Crystal, Space group, Case, Method, Remark, Result
corundum-type diindium trioxide, -, "biaxial ε_∥ = +1%, (0001) plane", PET-OMAD-S (machine-learned potential), -, energy relative to the unstrained structure 2.200 meV atom⁻¹; average in-plane stress (tensile positive) 2.812 GPa
trigonal RuRhCo2, P3m1, "biaxial ε_∥ = -0.75%, (0001) plane", PET-OMat-S (machine-learned potential), -, energy relative to the unstrained structure 2.062 meV atom⁻¹; average in-plane stress (tensile positive) -3.583 GPa
tetragonal InSnTe2, P4/mmm, +1% biaxial (001) strain at constant perpendicular cell length, MACE-MPA-0 (machine-learned potential), -, energy relative to the unstrained structure 1.786 meV atom⁻¹; average in-plane stress (tensile positive) 0.871 GPa
CdMn3Te4, P-3m1, +3% uniaxial strain along [11-20], SevenNet-0 (machine-learned potential), not the ground state, energy relative to the unstrained structure 2.531 meV atom⁻¹; applied uniaxial stress (σ > 0 for tension) 1.115 GPa
rhombohedral ordered Sn0.2Ge0.8, R3m, "biaxial ε_∥ = +2.4%, (010) plane", GFN1-xTB (tight binding), -, energy relative to the unstrained structure 10.14 meV atom⁻¹; average in-plane stress (tensile positive) 2.465 GPa
cubic ordered Ge0.125Si0.875, P-43m, "uniaxial [111] strain of +2%, laterally clamped", GGA-PBE, -, energy relative to the unstrained structure 4.511 meV atom⁻¹; applied uniaxial stress (σ > 0 for tension) 3.492 GPa
NaLuO2, I41/amd, +1.5% biaxial strain in the (001) plane, PET-OMat-S (machine-learned potential), -, energy relative to the unstrained structure 4.398 meV atom⁻¹; average in-plane stress (tensile positive) 3.581 GPa
monoclinic dithallium carbonate (Tl2CO3), C2/m, +4.5% biaxial (010) strain at constant perpendicular cell length, SevenNet-0 (machine-learned potential), doubtful: it relaxed to a cell whose proportions differ from the given one's by over 8%, energy relative to the unstrained structure 8.732 meV atom⁻¹; average in-plane stress (tensile positive) 1.412 GPa
orthorhombic Si2GeO6, C222, [100] axis strained uniaxially by +1.6%, rigid-ion Morse (force field), -, energy relative to the unstrained structure 1.407 meV atom⁻¹; applied uniaxial stress (σ > 0 for tension) 1.905 GPa
orthorhombic ordered TiSi0.5Ge0.5, Pmmm, "biaxial ε_∥ = +1.5%, (001) plane", GGA-PBE, doubtful, energy relative to the unstrained structure 4.358 meV atom⁻¹
Sc2AlN3, I4/mmm, "+2.4% biaxial strain in the (110) plane, other dimensions held", PET-OMat-S+D3(BJ) (machine-learned potential), -, energy relative to the unstrained structure 18.11 meV atom⁻¹; average in-plane stress (tensile positive) 10.74 GPa
rhombohedral ordered Si0.5Sn0.5, R3m, "biaxial ε_∥ = -1%, (0001) plane", GFN1-xTB (tight binding), -, energy relative to the unstrained structure 1.614 meV atom⁻¹; average in-plane stress (tensile positive) -0.928 GPa
beta-cristobalite silicon(IV) oxide, Fd-3m, "uniaxial [111] strain of +2.4%, laterally clamped", LDA, -, energy relative to the unstrained structure 7.468 meV atom⁻¹; applied uniaxial stress (σ > 0 for tension) 5.790 GPa
monoclinic Y2C2N4O, C2/c, "biaxial ε_∥ = +0.5%, (001) plane", MACE-MPA-0 (machine-learned potential), -, energy relative to the unstrained structure 0.420 meV atom⁻¹; average in-plane stress (tensile positive) 1.051 GPa
PbTiO3, R3m, +2% uniaxial strain along [0001], GGA-PBE, -, energy relative to the unstrained structure 2.168 meV atom⁻¹; applied uniaxial stress (σ > 0 for tension) 2.838 GPa
Zr2Ti3N5, C2/m, +3% uniaxial strain along [001], PET-OMAD-S (machine-learned potential), -, energy relative to the unstrained structure 7.832 meV atom⁻¹; applied uniaxial stress (σ > 0 for tension) 8.119 GPa
monoclinic Ge2SiN4, P21/m, "biaxial ε_∥ = +0.8%, (001) plane", PET-OMAD-S+D3(BJ) (machine-learned potential), -, energy relative to the unstrained structure 1.689 meV atom⁻¹; average in-plane stress (tensile positive) 2.899 GPa
rutile tin(IV) oxide, -, "biaxial ε_∥ = +1%, (110) plane", AM05, -, energy relative to the unstrained structure 3.587 meV atom⁻¹; average in-plane stress (tensile positive) 4.944 GPa
C15 YIr2, -, "biaxial ε_∥ = +0.5%, (001) plane", PET-MAD-S 1.6 (machine-learned potential), -, energy relative to the unstrained structure 0.600 meV atom⁻¹; average in-plane stress (tensile positive) 1.079 GPa
AgAl3, C2/m, -0.8% biaxial strain in the (001) plane, EAM (force field), -, energy relative to the unstrained structure 0.949 meV atom⁻¹; average in-plane stress (tensile positive) -1.175 GPa
Chevrel-phase NaMo6Se8, -, "biaxial ε_∥ = -1.2%, (0001) plane", PET-MAD-S 1.6 (machine-learned potential), -, energy relative to the unstrained structure 1.175 meV atom⁻¹; average in-plane stress (tensile positive) -0.741 GPa
Zn2GaAl3O8, Cm, -3% biaxial strain in the (010) plane, LDA, -, energy relative to the unstrained structure 17.10 meV atom⁻¹; average in-plane stress (tensile positive) -8.937 GPa
tetragonal ordered Ge0.5Si2.5N4, I-4, [110] axis strained uniaxially by -0.75%, LDA, -, energy relative to the unstrained structure 0.667 meV atom⁻¹; applied uniaxial stress (σ > 0 for tension) -2.775 GPa
tetragonal Zr3Si5C8, P-4, "biaxial ε_∥ = +1%, (100) plane", LDA, -, energy relative to the unstrained structure 1.580 meV atom⁻¹; average in-plane stress (tensile positive) 2.232 GPa
FePtNi, P3m1, +3% biaxial strain in the (0001) plane, SevenNet-l3i5 (machine-learned potential), -, energy relative to the unstrained structure 15.52 meV atom⁻¹; average in-plane stress (tensile positive) 4.883 GPa
tetragonal tin difluoride (SnF2), P41212, [100] axis strained uniaxially by +0.8%, PET-OMat-S (machine-learned potential), -, energy relative to the unstrained structure 0.025 meV atom⁻¹; applied uniaxial stress (σ > 0 for tension) 0.065 GPa
24R-carborundum, -, [11-20] axis strained uniaxially by +1.5%, Vashishta (force field), -, energy relative to the unstrained structure 2.347 meV atom⁻¹; applied uniaxial stress (σ > 0 for tension) 4.815 GPa
tetragonal Hf2SeSF4, P4/mmm, sheared by +5.4% between the [001] and [110] axes, GGA-PBE, -, energy relative to the unstrained structure 4.804 meV atom⁻¹; shear stress 1.327 GPa
rhombohedral Sb2SeTe2, R3m, "biaxial ε_∥ = +1.6%, (0001) plane", PBE+D4, -, energy relative to the unstrained structure 3.577 meV atom⁻¹; average in-plane stress (tensile positive) 1.172 GPa
cubic silver tantalate, -, "biaxial ε_∥ = -2%, (001) plane", r²SCAN, -, energy relative to the unstrained structure 18.19 meV atom⁻¹; average in-plane stress (tensile positive) -11.68 GPa
hexagonal ordered Ge1.5Si1.5N4, P-6, "biaxial ε_∥ = +1.5%, (0001) plane", GGA-PBE, -, energy relative to the unstrained structure 7.099 meV atom⁻¹; average in-plane stress (tensile positive) 6.608 GPa
monoclinic WSSe, Cm, "biaxial ε_∥ = -0.8%, (100) plane", GFN1-xTB (tight binding), -, energy relative to the unstrained structure 1.584 meV atom⁻¹; average in-plane stress (tensile positive) -1.799 GPa